Simulation summary

Task: estimate the r2SCAN result for an In atom (bonded to 5 O; 3.89 Å from the defect) at an O vacancy holding one H (charge -1; as H on metal; the missing O was bonded to 1 In, 2 Ga and 1 Zn; nearest metals Ga at 1.8 Å, Ga at 2.1 Å, In at 2.3 Å, Zn at 2.4 Å and In at 3.7 Å) in amorphous InGaZnO₄ (remark: not checked against measurements; a learned potential made the glass; metals trap two of the electrons, and in HSE06 such forms are almost never as stable as charge +1; without the cell's charged background, about 0.2 eV higher per unit of positive charge; with the core hole its sign may differ).
Answer: initial-state In 1s binding-energy shift (relative to its element's mean in the defect-free film) 0.40 eV and initial-state In 1s binding-energy shift (relative to the same atom without the defect) 0.07 eV

Task: estimate the PBEsol result for Ga/Gd co-substituted wurtzite AlN with cation-site fractions of 8.33% Ga and 8.33% Gd (stress-free, one quasi-random Al40Ga4Gd4N48 cell) (remark: the same calculation in r2SCAN+rVV10 missed its lab check).
Answer: optical permittivity perpendicular to c 5.06 and optical permittivity along c 5.21

Q: What does rev-vdW-DF2 give for the reaction acac* → CH3C(O)CHC(CH2)O* + H* on Ni/Si-terminated NiSi(111) (acac: acetylacetonate) (remark: this method missed its lab check)?
A: The activation barrier from the adsorbed reactant is 0.78 eV.

Task: estimate the r2SCAN+rVV10//rev-vdW-DF2 result for Ir(EtCp) adsorbed on Si-terminated IrSi(011) (axes b < a < c) (remark: the same calculation in rev-vdW-DF2 missed its lab check).
Answer: formation energy (against Ir(s), CH4(g) and H2(g)) 6.10 eV